DFT results

compound & space group & case & theory & remark & net magnetic moment [μB per atom] \\
\hline
Ru3Ir2Co & P-3m1 & (10-10) surface, 6.9 Å film & PBEsol & - & 0.2 \\
Cu$_2$NiO$_3$(010) surface & No. 59 & 18.7 Å film & PBEsol & not the ground state & 0.3 \\
Ca$_2$CuF$_8$(100) surface & No. 12 & 4.4 Å film & PBEsol+D3(BJ) & - & 0.1 \\
Mn$_2$YB$_2$ & I4/mmm & - & HSE06 & - & 0.9 \\
Co$_3$Ag$_2$Cu$_2$(100) surface & No. 107 & 6.6 Å film & HSE06 & - & 0.9 \\
Sr$_2$IrNiO$_6$(100) surface & No. 87 & 8.2 Å film & r2SCAN+rVV10 & - & 0.4 \\
L21 MnPd$_2$In(110) surface & - & 8.9 Å film & PBEsol & - & 1.1 \\
VCoAs & Pnma & - & HISS & - & 1.0 \\
B19 TiAu & No. 51 & - & r2SCAN & - & 0.6 \\
RuCoNiAl(100) surface & No. 119 & 7.2 Å film & PBEsol & - & 0.6 \\
Cr3GaC & Cmcm & - & PBEsol & doubtful & 0.1 \\
γ′-Ni3Al & Pm-3m & (311) surface, 4.2 Å film & r2SCAN & - & 0.2 \\